## SiH$_3$ adsorbed on Ru(0001)-(2×2)-O with 0.25 ML O in hcp hollows, not dissociated, surface concentration 0.99E14 cm-2
vdW-DF2 results
remark: at best metastable, as a reacted form is lower in r2SCAN+rVV10
shortest interfacial Si-Ru bond, adsorbate Si to substrate Ru: 2.50 Å

## SiFCH3 adsorbed on Ru/Si-terminated CsCl-type RuSi(110)
rev-vdW-DF2 results
nearest-neighbour Si_ads–Ru_surf distance: 2.45 Å
shortest Si(adsorbate)–Si(surface) bond length: 2.92 Å
d_C–H of the adsorbed species: 1.10 Å
d_C–Si of the adsorbed species: 1.87 Å
d_Si–F of the adsorbed species: 1.64 Å